formula	space group	theory	result
Pu3Br7Cl	P3m1	r2SCAN+rVV10	principal component of the electric field gradient at the chlorine site -2.00 ×10²¹ V/m²; Cl quadrupolar asymmetry parameter η$_{Q}$ 0.10; magnitude of C$_{Q}$(Cl) 3.96 MHz; highest ν$_{NQR}$(Cl) 1.98 MHz
triclinic UK$_{2}$Cl$_{6}$	P-1	r2SCAN+U	principal component of the electric field gradient at the potassium site 0.69 ×10²¹ V/m²; K quadrupolar asymmetry parameter η$_{Q}$ 0.80; magnitude of C$_{Q}$(K) 1.01 MHz; highest ν$_{NQR}$(K) 0.554 MHz
tetragonal Co$_{2}$YGeB	I4mm	r²SCAN	principal component of the electric field gradient at the germanium site 4.90 ×10²¹ V/m²; Ge quadrupolar asymmetry parameter η$_{Q}$ 0.00; magnitude of C$_{Q}$(Ge) 23.2 MHz; highest ν$_{NQR}$(Ge) 3.87 MHz; principal component of the electric field gradient at the boron site 1.33 ×10²¹ V/m²; B quadrupolar asymmetry parameter η$_{Q}$ 0.00
tetragonal SnPd$_{4}$BaAs$_{2}$	P4/mmm	r²SCAN	principal component of the electric field gradient at the arsenic site 16.7 ×10²¹ V/m²; As quadrupolar asymmetry parameter η$_{Q}$ 0.00; magnitude of C$_{Q}$(As) 125 MHz; highest ν$_{NQR}$(As) 62.6 MHz
tetragonal Zn$_{5}$Ir$_{2}$RhMg$_{2}$	P4/mbm	r²SCAN	principal component of the electric field gradient at the magnesium site -4.14 ×10²¹ V/m²; Mg quadrupolar asymmetry parameter η$_{Q}$ 0.86; magnitude of C$_{Q}$(Mg) 19.9 MHz; highest ν$_{NQR}$(Mg) 5.39 MHz; principal component of the electric field gradient at the rhodium site 4.03 ×10²¹ V/m²; Rh quadrupolar asymmetry parameter η$_{Q}$ 0.00
WC-type chromium monocarbide	-	r²SCAN	principal component of the electric field gradient at the chromium site -3.89 ×10²¹ V/m²; Cr quadrupolar asymmetry parameter η$_{Q}$ 0.00; magnitude of C$_{Q}$(Cr) 14.1 MHz; highest ν$_{NQR}$(Cr) 7.05 MHz; principal component of the electric field gradient at the carbon site -0.13 ×10²¹ V/m²; C quadrupolar asymmetry parameter η$_{Q}$ 0.00
monoclinic Ba$_{2}$K$_{4}$GeP$_{4}$	Cc	r2SCAN+rVV10	principal component of the electric field gradient at the germanium site -2.21 ×10²¹ V/m²; Ge quadrupolar asymmetry parameter η$_{Q}$ 0.70; magnitude of C$_{Q}$(Ge) 10.5 MHz; highest ν$_{NQR}$(Ge) 1.68 MHz
orthorhombic WCa$_{2}$BaN$_{4}$	Pbca	r²SCAN	principal component of the electric field gradient at the barium site 8.42 ×10²¹ V/m²; Ba quadrupolar asymmetry parameter η$_{Q}$ 0.99; magnitude of C$_{Q}$(Ba) 48.1 MHz; highest ν$_{NQR}$(Ba) 27.7 MHz; principal component of the electric field gradient at the tungsten site 6.89 ×10²¹ V/m²; W quadrupolar asymmetry parameter η$_{Q}$ 0.40
hexagonal Ga$_{2}$PtLa$_{6}$	P-62m	r²SCAN	principal component of the electric field gradient at the gallium site -0.09 ×10²¹ V/m²; Ga quadrupolar asymmetry parameter η$_{Q}$ 0.00; magnitude of C$_{Q}$(Ga) 0.366 MHz; highest ν$_{NQR}$(Ga) 0.183 MHz
hexagonal In$_{3}$Rh$_{2}$Zr$_{3}$	P-62m	r²SCAN	principal component of the electric field gradient at the zirconium site 7.80 ×10²¹ V/m²; Zr quadrupolar asymmetry parameter η$_{Q}$ 0.14; magnitude of C$_{Q}$(Zr) 33.2 MHz; highest ν$_{NQR}$(Zr) 9.92 MHz; principal component of the electric field gradient at the rhodium site 11.4 ×10²¹ V/m²; Rh quadrupolar asymmetry parameter η$_{Q}$ 0.00
monoclinic V$_{3}$ZrO$_{9}$	Cc	r2SCAN+U	principal component of the electric field gradient at the zirconium site -1.70 ×10²¹ V/m²; Zr quadrupolar asymmetry parameter η$_{Q}$ 0.48; magnitude of C$_{Q}$(Zr) 7.24 MHz; highest ν$_{NQR}$(Zr) 2.08 MHz
Cr₂LiRb₃Br₉	P3̄m1	r2SCAN+U+rVV10	principal component of the electric field gradient at the lithium site -0.059 ×10²¹ V/m²; Li quadrupolar asymmetry parameter η$_{Q}$ 0.02; magnitude of C$_{Q}$(Li) 0.057 MHz; highest ν$_{NQR}$(Li) 0.028 MHz; principal component of the electric field gradient at the chromium site -5.16 ×10²¹ V/m²; Cr quadrupolar asymmetry parameter η$_{Q}$ 0.02